{"formula": "MnRuCoGa", "sg": "R3m", "xc": "DFT (PBEsol)", "remark": "doubtful", "calculated band gap E_g [eV]": 0.00}